compound & case & functional & remark & E_B for H relative to H_i 8.6 Å into Si0.25Ge0.75 (E_F at Si0.25Ge0.75 VBM, E_B > 0 bound) [eV] & hydrogen binding energy (> 0 if bound) relative to the interstitial 8.6 Å within Si0.25Ge0.75, E_F at mid-gap of Si0.25Ge0.75 [eV] & H trapping energy relative to the H interstitial 8.6 Å into Si0.25Ge0.75 (positive = bound), E_F = E_C of Si0.25Ge0.75 [eV] \\
\hline
O vacancy with added H near the interface of SiO2 on relaxed Si0.25Ge0.75(001) & 0.0 Å from interface 1 on the amorphous SiO2 side & DFT-HSE06 & one site in one model; not checked against measurements & 0.44 & 0.50 & 0.50 \\